GeC [No. 136] was studied in PET-MAD-S 1.6 (machine-learned potential), where its V/N equals 13 A^3/atom.